Calculated properties

MS-B86bl gives a neutral Sb vacancy (site 2 of 6) in Ga7AlAs2Sb6 [Pm] (32-atom cell, from the pure elements) (remark: doubtful: it includes the strain energy of another functional's geometry) a defect formation energy of 2.4 eV.
r2SCAN+rVV10 gives a neutral Sr monovacancy in LaSr$_2$SbO$_6$ [P2$_1$/c] (40-atom cell, μ$_i$ = μ$_i$(pure element)) a defect formation energy of 9.4 eV.